DFT results

When interstitial H next to interstitial O in 4H-SiC (P63mc) (4H polytype, charge 0, spin 1/2, about C1 symmetry, nucleus: C with 4 Si at 1.83 to 1.87 Å, 1.83 Å from the atom with the most spin) is calculated with r2SCAN on HSE06 geometries (remark: this charge is never the stable one; in a test radical the isotropic part was over 25% off the all-electron value), the isotropic ¹³C hyperfine coupling a is 37.4 MHz and the axial ¹³C hyperfine coupling b (A∥ = a + 2b) is 0.67 MHz.
We ran HSE06 on interstitial C in C (Fd-3m) (charge -1, spin 1/2, about C2v symmetry, nucleus: C with 4 C at 1.40 to 1.58 Å, 2.2 Å from the atom with the most spin, mean of 2 alike) and found that its isotropic ¹³C hyperfine coupling a is 68.1 MHz, its axial ¹³C hyperfine coupling b (A∥ = a + 2b) is 5.50 MHz, its net spin on the atom (in its Voronoi cell) is 0.040 electrons, its net s spin on the atom (in its PAW sphere) is 0.009 electrons and its net p spin on the atom (in its PAW sphere) is 0.024 electrons.
We ran PBEsol on HSE06 geometries on the O$_{i}$–C$_{Si}$ complex in alpha-quartz silicon(IV) oxide (P3$_2$21, No. 154) (charge -1, spin 1/2, about C1 symmetry, nucleus: C with 4 O at 1.32 to 1.42 Å, part of the defect, 2.77 Å from the atom with the most spin) (remark: this charge is never the stable one) and found that its isotropic ¹³C hyperfine coupling a is -5.53 MHz, its axial ¹³C hyperfine coupling b (A∥ = a + 2b) is 1.27 MHz and its net spin on the atom (in its Voronoi cell) is -0.001 electrons.